4H-SiC (space group P63mc), Sr on Si's site, 4H polytype, quasi-cubic (k) Si site, charge -2
functional: r2SCAN + T-matrix
remark: not checked against measurements; the defect's scattering is probably a little low; a weak resonance can come from the cell's size
ν$_{res}$ for phonon scattering: 3.3 THz